At the DFT-r2SCAN level, HfZn<sub>2</sub>As<sub>2</sub>I<sub>2</sub> in P-3m1 shows a mean atomic volume of 28.9 A^3/atom.

According to r²SCAN+rVV10, c-BN (temperature: 300, grain: 20) has a lattice thermal conductivity along the c axis at 300 K (BTE, r2SCAN) of 867.82 W m⁻¹ K⁻¹. Measurements on BN (F-43m) find a thermal conductivity of 760 W/(m K) (cubic, 300 K).